Calculated properties

| Formula | System | Method | Remark | Result |
|---|---|---|---|---|
| silicon vacancy (V_Si) in the vicinity of the Si(111)-SiO2 interface | 7.8 Å into Si from interface 2, 4-fold Si-coordinated site | hybrid DFT (HSE06) | one site in one model; one charge is only metastable; this method missed its lab check | vertical level above valence band of Si (charge +2 to +1) 0.04 eV; relaxation energy after the vertical transition (charge +2 to +1) 0.14 eV; vertical level above valence band of Si (charge +1 to +2) -0.34 eV; relaxation energy after the vertical transition (charge +1 to +2) 0.24 eV; mass-weighted displacement ΔQ between the charge states (+2/+1) 5.3 amu^½ Å |
| O vacancy near the interface of Al2O3/SiO2 on the Si(001) substrate | amorphous SiO2 at its second interface with Al2O3 (interface 3), 2.2 Å into the SiO2, site with 1 bonds to Al and 1 to Si | hybrid DFT (HSE06) | one site in one model; one charge is only metastable; this method missed its lab check; includes rebonding | vertical level above valence band of Si (charge +1 to 0) 0.77 eV; relaxation energy after the vertical transition (charge +1 to 0) 2.09 eV; mass-weighted displacement ΔQ between the charge states (+1/0) 8.0 amu^½ Å |